Calculated properties

Formula & Case & Method & Remark & Result \\
\hline
SiH2(NEt2)2 adsorbed on bare Ge(100), with buckled dimers (p(2×2)) & undissociated, 0.39 molecules/nm² & r2SCAN+rVV10 & - & total Bader charge summed over the adsorbate atoms, net of nuclear charge 0.09 e; adsorption-induced change in vacuum level, ΔE$_{vac}$ -0.73 eV \\
adsorbed SiHI$_{2}$ on silicon-terminated MoSi$_{2}$(10$\bar{1}$1) (hexagonal polymorph) & - & rev-vdW-DF2 & the surface itself rearranges; an adsorbate has partly split; some starts fell apart, so it may be short-lived & q$_{Bader}$(ads) -0.38 e; ΔWF on adsorption, 1.07 nm² per adsorbate -0.23 eV; upper end of the adsorbate's harmonic vibrational spectrum 2020 cm⁻¹ \\
H2O adsorbed on bare Cu(111) & coverage 1.14 per nm², intact & r2SCAN+rVV10 & - & total Bader charge summed over the adsorbate atoms, net of nuclear charge 0.02 e; Φ(with adsorbate) − Φ(without adsorbate) -0.57 eV \\
Mo(HF)NF$_{3}$* on the Mo/N-terminated β-Mo$_{2}$N(001) surface & - & rev-vdW-DF2 & some starts fell apart, so it may be short-lived & q$_{Bader}$(ads) -1.57 e; ΔWF on adsorption, 1.08 nm² per adsorbate 0.77 eV; upper end of the adsorbate's harmonic vibrational spectrum 3039 cm⁻¹ \\
cyclo[C(C(CH)(CH2))CCHC(CH3)CHCH] adsorbed on Ru(10-15) & - & rev-vdW-DF2 & - & q$_{Bader}$(ads) -1.17 e; ΔWF on adsorption, 1.69 nm² per adsorbate -0.59 eV; upper end of the adsorbate's harmonic vibrational spectrum 3075 cm⁻¹ \\
tBuNH2 adsorbed on Ir(111), with a quarter layer of O in fcc hollows (2×2) & coverage 0.98 per nm², intact & r2SCAN+rVV10 & - & total Bader charge summed over the adsorbate atoms, net of nuclear charge 0.26 e; Φ(with adsorbate) − Φ(without adsorbate) -1.24 eV \\
4-methylamino-3-penten-2-one adsorbed on hydroxylated α-Al2O3(0001), with 15.3 bridging OH per nm² & undissociated, 0.73 molecules/nm² & r2SCAN+rVV10 & - & total Bader charge summed over the adsorbate atoms, net of nuclear charge 0.02 e; adsorption-induced change in vacuum level, ΔE$_{vac}$ -0.05 eV \\
N$_{2}$O on hydroxylated h-La$_{2}$O$_{3}$(0001) (10.0 OH/nm²) & undissociated, 0.83 molecules/nm² & r2SCAN+rVV10 & one of several forms of this termination; the surface is metastable, as it has a lower form & total Bader charge summed over the adsorbate atoms, net of nuclear charge -0.03 e; adsorption-induced change in vacuum level, ΔE$_{vac}$ -0.02 eV \\
TaH* on the N-terminated ε-TaN(10$\bar{1}$1) surface & - & rev-vdW-DF2 & - & q$_{Bader}$(ads) 0.61 e; ΔWF on adsorption, 1.12 nm² per adsorbate -0.40 eV; upper end of the adsorbate's harmonic vibrational spectrum 1441 cm⁻¹ \\
CoCp(CO)2 adsorbed on Si(100)-(2×1), with one F on each dimer atom & coverage 0.85 per nm², intact & r2SCAN+rVV10 & at best metastable, as a reacted form is lower in r2SCAN+rVV10 & total Bader charge summed over the adsorbate atoms, net of nuclear charge 0.02 e; adsorption-induced change in vacuum level, ΔE$_{vac}$ -0.87 eV \\
cyclo[CCH(O)CH2CH2CCHCH2CH] adsorbed on Rh(211) & - & rev-vdW-DF2 & - & q$_{Bader}$(ads) -0.84 e; ΔWF on adsorption, 1.07 nm² per adsorbate -0.71 eV; upper end of the adsorbate's harmonic vibrational spectrum 2957 cm⁻¹ \\
CH2CH2OH adsorbed on Pt(111) & - & rev-vdW-DF2 & - & q$_{Bader}$(ads) 0.07 e; ΔWF on adsorption, 1.29 nm² per adsorbate -0.74 eV; upper end of the adsorbate's harmonic vibrational spectrum 3548 cm⁻¹ \\